DFT results

We ran PBEsol ΔSCF on r2SCAN+rVV10 geometries on a surface Zn atom (bonded to 3 O, and to N of the adsorbate; 1.5 Å below the adsorbate-free surface's top heavy atom) beside intact adsorbed HfCp(NMe2)3 on clean a-InGaZnO4 slab (coverage 0.86 per nm²) (remark: its lab check passed, but had no case like this; one small patch, and a learned potential made the glass) and found that its core-level Zn 2p3/2 binding-energy shift (relative to the substrate's own line) is 0.00 eV.